| compound | case | theory | remark | result |
|---|---|---|---|---|
| a free-standing (101) film of 8 cation layers cut from polar orthorhombic (Pca21) ZrO2 | polar axis c, at +3% biaxial strain, with 1 × (OH⁻ added on the positive face and H⁺ added on the negative face) per 39 Å² cell | PBEsol on r2SCAN+rVV10 geometries | not checked against measurements | surface energy σ (mean of both faces, relative to the equally strained crystal and free H2O at 0 K) 1.1 J m⁻²; energy relative to the bulk monoclinic (P21/c) phase without strain and free H2O at 0 K 457.3 meV per cation; energy of the equally strained parent crystal relative to the unstrained bulk monoclinic (P21/c) phase 120.7 meV per cation; energy of reaction of the pristine film with H2O, per charge pair formed on its faces (negative if exothermic) -2.038 eV |
| unsupported 6-cation-layer Hf0.5Zr0.5O2 (010) slab cleaved from the monoclinic P21/c phase | Hf and Zr in alternate planes, with 2 NH3 taken up on each face per 27 Å² cell | PBEsol on r2SCAN+rVV10 geometries | not checked against measurements | surface energy σ (mean of both faces, relative to the crystal and free NH3 at 0 K) 0.6 J m⁻²; E − E_ref (ref.: bulk monoclinic P21/c with isolated NH3 at 0 K) 162.9 meV per cation; ΔE per adsorbed NH3 with respect to the clean film (negative when adsorption is favored) -0.668 eV |
| a free-standing (110) film of 5 cation layers cut from polar orthorhombic (Pmn21) HfO2 | indexed on a 3.4 × 5.1 × 3.8 Å cell, with 2 × (O replaced by 2 F) on each face per 47 Å² cell | one-shot HSE06 on r2SCAN+rVV10 orbitals and geometries | not checked against measurements | surface energy σ (mean of both faces, relative to the crystal and free HF and H2O at 0 K) -0.2 J m⁻²; formation energy relative to bulk monoclinic P21/c and gas-phase HF and H2O at 0 K 69.8 meV per cation; polymorph energy of the bulk from which the slab was cut, measured from the monoclinic (P21/c) bulk 136.2 meV per cation; ΔE per O → 2 F exchange vs. the bare slab (HF in, H2O out, negative if favorable) -2.211 eV; change in ionization potential relative to the bare film (from the bulk VBM, averaged over both surfaces) 1.47 eV |